Computed values

1. SiO2(101) (α-cristobalite, 4.9 single silanols/nm²), gain peak (mostly the antisymmetric Si-O stretch of O bonded to two Si) in the infrared difference spectrum (after less before, reacting groups only, field normal to the surface, 20 cm-1 line width) of the step O-SiMe3* + SiCl4 → O-SiCl3* + SiMe3Cl (earlier: SiMe3(NMe2) binds at O-H and loses NMe2 as HNMe2), cell covering 1.6 square nanometres: r2SCAN+rVV10 (remark: such values missed their lab check in r2SCAN+rVV10; the product may have lower forms) harmonic frequency 1137 cm-1
2. gallium(III) nitride (GaN), complex formed by P incorporated on the N sublattice and a native N interstitial, charge +1, C1 symmetry, local vibrational mode: the 2nd highest of 6 found about its light atoms: PBEsol at r2SCAN's lattice (remark: may lie within the host's longitudinal optical band) harmonic vibrational frequency 737 cm-1